| Crystal | Symmetry | Case | Method | Remark | Result |
|---|---|---|---|---|---|
| HfNbZr2Ti4As4 | Amm2, No. 38 | - | AM05 | - | mean density of states in a window of roughly ±0.4 eV centred on E_F 0.646 states/eV per atom |
| MgSc2Sn | P4/mmm, No. 123 | point defect Mg_{Sn} (q = 0), supercell of 32 atoms | r2SCAN+D3(BJ) | - | mean density of states in a window of roughly ±0.4 eV centred on E_F 0.883 states/eV per atom |
| NiMo3Al2B4 | Cm, No. 8 | - | r²SCAN | - | mean density of states in a window of roughly ±0.4 eV centred on E_F 0.485 states/eV per atom; Ni2AlB2–Mo2AlB2 mixing energy (Cmmm endmembers as reference) 76.20 meV atom⁻¹ |
| Ba5Sr4Mg | P4/mmm, No. 123 | (101) face, t_film = 17.2 Å | BEEF-vdW | - | WF 2.56 eV |
| ZrS2Br2 | - | point defect Va_{S} (q = 0) (site 2 of 2) in a sheet, supercell of 30 atoms | PBEsol | doubtful | electron affinity χ 4.56 eV |
| MgTl2SnS4 | I-42m, No. 121 | point defect Va_{Sn} (q = 0), 32 atoms per supercell, pure elements as reference | HSE06 | doubtful: it includes the strain energy of another functional's geometry | ΔE_f 6.65 eV |
| In3GaAl2N3AsP2 | P1 | - | r²SCAN | - | average volume per atom 17.8 Å³/atom |
| trirutile nickel tantalate | - | (001) face, t_film = 9.0 Å | HSE06 | - | largest on-site spin moment 1.750 μB |
| Cs2TaF2Br4 | C2/m, No. 12 | - | BEEF-vdW | doubtful: it includes the strain energy of another functional's geometry | formation enthalpy -2.08 eV atom⁻¹ |
| Ge6SSe4Te | P1 | neutral Ge vacancy (site 6 of 6), 24-atom cell | HSE06 | - | theoretical widest band gap in the vicinity of the Fermi level 0.652 eV; theoretical E_gap (HOMO-LUMO) 0.000 eV |
| RbAgO2 | Cmcm, No. 63 | (100) face, t_film = 7.0 Å | HSE06 | - | mean NN distance 2.165 angstrom; height difference between the highest and lowest nuclei in the film 4.583 angstrom; shortest interatomic contact 1.979 angstrom |
| CrGaSe3 | P21/m, No. 11 | - | HSE06 | - | electron effective mass m* 1.19 m0 |
| TiTaNbRu3 | P4mm | (110) surface, 4.3 Å film | r2SCAN+SOC | doubtful: it includes the strain energy of another functional's geometry | surface formation energy 2.38 J/m2 |
| Ni3In | P63/mmc | Ag substituting for In, 1 in 6 | PBEsol | doubtful | cell spin magnetic moment 4.454 μB |
| GaAl3N3Sb | - | sheet | HISS | doubtful | WF 4.72 eV |
| In7GaSe5S3 | Pm, No. 6 | - | SevenNet-0+D3(BJ) (machine-learned potential) | - | bulk modulus B 32 GPa |